According to r2SCAN, Cs2NaCoH6 in P-3m1 has an electric field gradient V_zz at Cs of 10.7 ×10²¹ V/m², a quadrupole asymmetry parameter for cesium of 0.00, a magnitude of C_Q(Cs) of 0.884 MHz, a highest zero-field quadrupole resonance frequency of the Cs nuclei of 0.189 MHz, an electric field gradient V_zz at Na of -3.73 ×10²¹ V/m² and a quadrupole asymmetry parameter for sodium of 0.00.
At the r2SCAN level, Ba2Au4Ga3Sb in P-4m2 shows an electric field gradient V_zz at Ba of -2.26 ×10²¹ V/m², a quadrupole asymmetry parameter for barium of 0.83, a magnitude of C_Q(Ba) of 12.9 MHz, a highest zero-field quadrupole resonance frequency of the Ba nuclei of 7.17 MHz, an electric field gradient V_zz at Sb of -13.5 ×10²¹ V/m² and a quadrupole asymmetry parameter for antimony of 0.00.
According to r2SCAN, Pa₃UN₇ in Cmcm has an electric field gradient V_zz at U of 83.8 ×10²¹ V/m² and a quadrupole asymmetry parameter for uranium of 0.14.
At the r2SCAN+rVV10 level, Ca₃CeTh₂As₆ in C2/m shows an electric field gradient V_zz at Th of 7.43 ×10²¹ V/m², a quadrupole asymmetry parameter for thorium of 0.02, a magnitude of C_Q(Th) of 559 MHz and a highest zero-field quadrupole resonance frequency of the Th nuclei of 168 MHz.
According to r2SCAN+rVV10, Tl3GaTh2Te6 in C2/m has an electric field gradient V_zz at Ga of 2.00 ×10²¹ V/m², a quadrupole asymmetry parameter for gallium of 0.02, a magnitude of C_Q(Ga) of 8.25 MHz, a highest zero-field quadrupole resonance frequency of the Ga nuclei of 4.13 MHz, an electric field gradient V_zz at Th of -7.39 ×10²¹ V/m² and a quadrupole asymmetry parameter for thorium of 0.70.
At the r2SCAN+U level, Y₃WO₇ in Cmcm shows an electric field gradient V_zz at W of -14.6 ×10²¹ V/m² and a quadrupole asymmetry parameter for tungsten of 0.52.
At the r2SCAN level, La₂Ag₃Al₅ in P4̄m2 shows an electric field gradient V_zz at La of 4.43 ×10²¹ V/m², a quadrupole asymmetry parameter for lanthanum of 0.57, a magnitude of C_Q(La) of 22.1 MHz and a highest zero-field quadrupole resonance frequency of the La nuclei of 4.57 MHz.
According to r2SCAN, AgTi2(AsO4)3 in R-3c has an electric field gradient V_zz at Ag of -5.33 ×10²¹ V/m², a quadrupole asymmetry parameter for silver of 0.00, an electric field gradient V_zz at Ti of 0.27 ×10²¹ V/m², a quadrupole asymmetry parameter for titanium of 0.00, a magnitude of C_Q(Ti) of 1.60 MHz and a highest zero-field quadrupole resonance frequency of the Ti nuclei of 0.342 MHz.
At the r2SCAN level, NiCu₃Ga₂ in C2/m shows an electric field gradient V_zz at Ni of 2.34 ×10²¹ V/m², a quadrupole asymmetry parameter for nickel of 0.66, a magnitude of C_Q(Ni) of 9.15 MHz and a highest zero-field quadrupole resonance frequency of the Ni nuclei of 4.90 MHz.
According to r2SCAN, Pt₂CuGa₃ in R3̄c has an electric field gradient V_zz at Cu of -9.54 ×10²¹ V/m², a quadrupole asymmetry parameter for copper of 0.00, a magnitude of C_Q(Cu) of 50.7 MHz, a highest zero-field quadrupole resonance frequency of the Cu nuclei of 25.4 MHz, an electric field gradient V_zz at Ga of 7.48 ×10²¹ V/m² and a quadrupole asymmetry parameter for gallium of 0.04.
At the r2SCAN+U level, NaNi(SO₄)F·2H₂O in P2₁/m shows an electric field gradient V_zz at F of 7.93 ×10²¹ V/m² and a quadrupole asymmetry parameter for fluorine of 0.51.
According to r2SCAN+U, SrCaCuO3 in C2/m has an electric field gradient V_zz at Sr of -2.35 ×10²¹ V/m², a quadrupole asymmetry parameter for strontium of 0.38, a magnitude of C_Q(Sr) of 17.3 MHz, a highest zero-field quadrupole resonance frequency of the Sr nuclei of 2.85 MHz, an electric field gradient V_zz at Ca of -0.77 ×10²¹ V/m² and a quadrupole asymmetry parameter for calcium of 0.41.
At the r2SCAN level, ScAg2Sb in P4/mmm shows an electric field gradient V_zz at Sc of 0.85 ×10²¹ V/m², a quadrupole asymmetry parameter for scandium of 0.00, a magnitude of C_Q(Sc) of 4.53 MHz, a highest zero-field quadrupole resonance frequency of the Sc nuclei of 0.971 MHz, an electric field gradient V_zz at Ag of -5.02 ×10²¹ V/m² and a quadrupole asymmetry parameter for silver of 0.02.
At the r2SCAN level, Lu₂NS in P6₃/mmc shows an electric field gradient V_zz at Lu of -0.44 ×10²¹ V/m², a quadrupole asymmetry parameter for lutetium of 0.00, a magnitude of C_Q(Lu) of 37.3 MHz, a highest zero-field quadrupole resonance frequency of the Lu nuclei of 7.99 MHz, an electric field gradient V_zz at N of 0.13 ×10²¹ V/m² and a quadrupole asymmetry parameter for nitrogen of 0.00.
At the r2SCAN level, Sr2GaSbO6 in Fm-3m shows an electric field gradient V_zz at Sr of 0.00 ×10²¹ V/m², an electric field gradient V_zz at Ga of 0.00 ×10²¹ V/m², an electric field gradient V_zz at Sb of 0.00 ×10²¹ V/m², an electric field gradient V_zz at O of 10.5 ×10²¹ V/m², a quadrupole asymmetry parameter for oxygen of 0.00 and a magnitude of C_Q(O) of 6.52 MHz.
At the r2SCAN level, YAlGeO₅ in C2/c shows an electric field gradient V_zz at Ge of 3.04 ×10²¹ V/m², a quadrupole asymmetry parameter for germanium of 0.26, a magnitude of C_Q(Ge) of 14.4 MHz and a highest zero-field quadrupole resonance frequency of the Ge nuclei of 2.39 MHz.
According to r2SCAN, Co₄NiIn₅ in P4/mmm has an electric field gradient V_zz at Ni of -0.52 ×10²¹ V/m², a quadrupole asymmetry parameter for nickel of 0.29, a magnitude of C_Q(Ni) of 2.04 MHz and a highest zero-field quadrupole resonance frequency of the Ni nuclei of 1.03 MHz.
At the r2SCAN+rVV10 level, YOBr in P4/nmm shows an electric field gradient V_zz at Br of -7.65 ×10²¹ V/m², a quadrupole asymmetry parameter for bromine of 0.00, a magnitude of C_Q(Br) of 57.1 MHz and a highest zero-field quadrupole resonance frequency of the Br nuclei of 28.6 MHz.
At the r2SCAN level, La₂Ni₃Zn₅ in P4̄m2 shows an electric field gradient V_zz at La of -2.02 ×10²¹ V/m², a quadrupole asymmetry parameter for lanthanum of 0.21, a magnitude of C_Q(La) of 10.0 MHz and a highest zero-field quadrupole resonance frequency of the La nuclei of 2.14 MHz.
According to r2SCAN+U+rVV10, Co₂PuI₈ in P1̄ has an electric field gradient V_zz at Co of 1.89 ×10²¹ V/m², a quadrupole asymmetry parameter for cobalt of 0.51, a magnitude of C_Q(Co) of 19.2 MHz and a highest zero-field quadrupole resonance frequency of the Co nuclei of 3.99 MHz.
At the r2SCAN level, HfFeSn in Cmcm shows an electric field gradient V_zz at Sn of 10.2 ×10²¹ V/m² and a quadrupole asymmetry parameter for tin of 0.92.
According to r2SCAN+U+rVV10, CsTlMoCl₆ in P312 has an electric field gradient V_zz at Mo of 14.5 ×10²¹ V/m², a quadrupole asymmetry parameter for molybdenum of 0.00, a magnitude of C_Q(Mo) of 7.70 MHz, a highest zero-field quadrupole resonance frequency of the Mo nuclei of 2.31 MHz, an electric field gradient V_zz at Cl of 11.5 ×10²¹ V/m² and a quadrupole asymmetry parameter for chlorine of 0.41.
According to r2SCAN, MnPd9Ga2 in P4/mmm has an electric field gradient V_zz at Mn of 0.22 ×10²¹ V/m², a quadrupole asymmetry parameter for manganese of 0.00, a magnitude of C_Q(Mn) of 1.72 MHz, a highest zero-field quadrupole resonance frequency of the Mn nuclei of 0.515 MHz, an electric field gradient V_zz at Ga of -0.24 ×10²¹ V/m² and a quadrupole asymmetry parameter for gallium of 0.00.
At the r2SCAN level, MgAg₂Zn₃ in C2/m shows an electric field gradient V_zz at Mg of 0.47 ×10²¹ V/m², a quadrupole asymmetry parameter for magnesium of 0.48, a magnitude of C_Q(Mg) of 2.25 MHz and a highest zero-field quadrupole resonance frequency of the Mg nuclei of 0.649 MHz.